First-principles data

Formula & Space group & Case & Functional & Remark & Result \\
\hline
trigonal Al$_{8}$AsSb$_{7}$ & P3m1 & substitutional Cd on the Al site (site 6 of 8), 1 in 32 & N12 & doubtful: the moment doesn't fit the electron count, so bands are partly filled on this k-mesh & net spin magnetization integrated over the cell 0.550 Bohr magnetons; maximum local spin moment 0.051 Bohr magnetons \\
hexagonal Al$_{3}$As$_{2}$Sb & P6$_{3}$mc & neutral Al monovacancy (next to 4 As), 48-atom cell & PBEsol & doubtful: the moment doesn't fit the electron count, so bands are partly filled on this k-mesh & net spin magnetization integrated over the cell 0.778 Bohr magnetons; maximum local spin moment 0.155 Bohr magnetons \\
hexagonal gadolinium oxide & - & substitutional Na on the Gd site, 25% Na & r2SCAN & - & net spin magnetization integrated over the cell 19 Bohr magnetons; maximum local spin moment 6.909 Bohr magnetons \\
GdNbO4 & C2/c & Cu substituting for Nb, 25% Cu & PBEsol+U & - & net spin magnetization integrated over the cell 28 Bohr magnetons; maximum local spin moment 6.852 Bohr magnetons \\
trigonal Ba$_{3}$Zr$_{2}$TiO$_{9}$ & P-3m1 & substitutional Gd on the Ba site (site 2 of 2), 1 in 9 & RS-DDH & doubtful & net spin magnetization integrated over the cell 6.75 Bohr magnetons; maximum local spin moment 6.958 Bohr magnetons \\
PtTeCl2 & P21/m & Se substituting for Cl (1-fold site), 1 in 16 & MS-B86bl & - & net spin magnetization integrated over the cell 0.999 Bohr magnetons; maximum local spin moment 0.354 Bohr magnetons \\
tetragonal Sr$_{2}$OTe & P4/nmm & substitutional Bi on the Te site, 1 in 8 & r2SCAN & - & net spin magnetization integrated over the cell 1 Bohr magnetons \\
orthorhombic UNiO$_{4}$ & Imma & neutral Ni-on-U antisite, 24-atom cell & r2SCAN+SOC & - & net spin magnetization integrated over the cell 6.005 Bohr magnetons; maximum local spin moment 1.257 Bohr magnetons; maximum absolute site-resolved orbital moment m$_{orb}$ 0.064 Bohr magnetons \\
thortveitite-type zinc pyrovanadate & - & substitutional Co on the vanadium site, 16.7% Co & TM & - & net spin magnetization integrated over the cell 2 Bohr magnetons; maximum local spin moment 1.446 Bohr magnetons \\
rhombohedral Mn$_{2}$InTaO$_{6}$ & R3 & neutral Ta-on-Mn antisite (6-fold site), 40-atom cell & r2SCAN & doubtful: the moment doesn't fit the electron count, so bands are partly filled on this k-mesh & net spin magnetization integrated over the cell 4.159 Bohr magnetons; maximum local spin moment 4.278 Bohr magnetons \\
CdC2O4 & P21/c & B substituting for C, 1 in 8 & r2SCAN & - & net spin magnetization integrated over the cell 1 Bohr magnetons; maximum local spin moment 0.129 Bohr magnetons \\
Li2O & Fm-3m & P substituting for O, 1 in 16 & r2SCAN & - & net spin magnetization integrated over the cell 1 Bohr magnetons; maximum local spin moment 0.400 Bohr magnetons \\
hexagonal diamond silicon & P6$_{3}$/mmc & substitutional Cd, 1 in 48 & r2SCAN+rVV10 & doubtful: the moment doesn't fit the electron count, so bands are partly filled on this k-mesh & net spin magnetization integrated over the cell 1.358 Bohr magnetons; maximum local spin moment 0.102 Bohr magnetons \\
trigonal BaMnS$_{2}$O$_{8}$ & P321 & neutral O monovacancy (3-fold site), 36-atom cell & PBEsol & - & net spin magnetization integrated over the cell 15 Bohr magnetons; maximum local spin moment 4.271 Bohr magnetons \\
trigonal RbCrS$_{2}$O$_{8}$ & P-3 & substitutional N on the O site (4-fold site), 1 in 24 & PBEsol+SOC & - & net spin magnetization integrated over the cell 7.999 Bohr magnetons; maximum local spin moment 2.689 Bohr magnetons; maximum absolute site-resolved orbital moment m$_{orb}$ 0.037 Bohr magnetons \\
MgAc2O4 & I4/mmm & N substituting for O (next to 2 Mg), 1 in 20 & r2SCAN+D3(BJ) & - & net spin magnetization integrated over the cell 1 Bohr magnetons; maximum local spin moment 0.653 Bohr magnetons \\
Ga3AlP4 & P3m1 & Ni substituting for Al (site 1 of 2), 1 in 6 & r2SCAN & doubtful: the moment doesn't fit the electron count, so bands are partly filled on this k-mesh & net spin magnetization integrated over the cell 2.75 Bohr magnetons; maximum local spin moment 1.260 Bohr magnetons \\
orthorhombic aluminum hydride & Cmcm & neutral H monovacancy (site 2 of 4), 72-atom cell & vdW-DF & - & net spin magnetization integrated over the cell 1 Bohr magnetons; maximum local spin moment 0.276 Bohr magnetons \\
trigonal Ga$_{6}$PAs$_{2}$Sb$_{3}$ & P3m1 & neutral H at an interstitial site, 36-atom cell & AM05 & doubtful & net spin magnetization integrated over the cell 0.440 Bohr magnetons; maximum local spin moment 0.107 Bohr magnetons \\
zircon (ZrSiO$_{4}$) & - & substitutional Cr on the Si site, 1 in 8 & PBEsol & - & net spin magnetization integrated over the cell 2 Bohr magnetons; maximum local spin moment 1.472 Bohr magnetons \\
monoclinic Y$_{2}$Sc$_{3}$InN$_{6}$ & Pm & neutral Sc monovacancy (site 1 of 3), 24-atom cell & PBEsol & doubtful: the moment doesn't fit the electron count, so bands are partly filled on this k-mesh & net spin magnetization integrated over the cell 0.513 Bohr magnetons; maximum local spin moment 0.124 Bohr magnetons \\
CaMgF4 & C2/c & neutral Ca vacancy, 24-atom cell & WC & - & net spin magnetization integrated over the cell 2 Bohr magnetons; maximum local spin moment 0.478 Bohr magnetons \\
tetragonal nickel tantalate & P4$_{2}$/mnm & substitutional Ru on the Ni site, 1 in 4 & r2SCAN & - & net spin magnetization integrated over the cell 6 Bohr magnetons; maximum local spin moment 1.691 Bohr magnetons \\
rhombohedral BiNiF$_{6}$ & R-3 & substitutional Pb on the Bi site, 1 in 4 & LDA & doubtful & net spin magnetization integrated over the cell 5.13 Bohr magnetons \\
rhombohedral silica & R-3 & substitutional Ga on the Si site, 16.7% Ga & PBEsol & - & net spin magnetization integrated over the cell 1 Bohr magnetons; maximum local spin moment 0.174 Bohr magnetons \\
triclinic Cs$_{4}$FeO$_{3}$ & P-1 & neutral O interstitial, 32-atom cell & r2SCAN & - & net spin magnetization integrated over the cell 16 Bohr magnetons; maximum local spin moment 3.734 Bohr magnetons \\
M'-type gadolinium tantalate & - & substitutional Mo on the Ta site, 12.5% Mo & PBEsol & - & net spin magnetization integrated over the cell 57 Bohr magnetons; maximum local spin moment 6.875 Bohr magnetons \\
cubic Mn$_{2}$CoAl & F-43m & substitutional Zn on the Al site, 25% Zn & OFR2 & doubtful: the run may have ended in a false, metastable or unconverged electronic or spin state & net spin magnetization integrated over the cell 31 Bohr magnetons; maximum local spin moment 3.464 Bohr magnetons \\
alpha-triphosphorus pentanitride & C2/c & substitutional S on the N site (site 3 of 3), 1 in 30 & r2SCAN & - & net spin magnetization integrated over the cell 1 Bohr magnetons; maximum local spin moment 0.125 Bohr magnetons \\
orthorhombic calcium orthogermanate & Fddd & substitutional In on the Ge site, 1 in 4 & r2SCAN & - & net spin magnetization integrated over the cell 1 Bohr magnetons; maximum local spin moment 0.196 Bohr magnetons \\
triclinic strontium magnesium molybdate & P-1 & substitutional P on the O site (site 1 of 3), 1 in 18 & PBEsol & - & net spin magnetization integrated over the cell 1 Bohr magnetons; maximum local spin moment 0.422 Bohr magnetons \\
trigonal Fr$_{2}$LiAlF$_{6}$ & P-3m1 & neutral F monovacancy, 30-atom cell & r2SCAN & - & net spin magnetization integrated over the cell 1 Bohr magnetons; maximum local spin moment 0.057 Bohr magnetons \\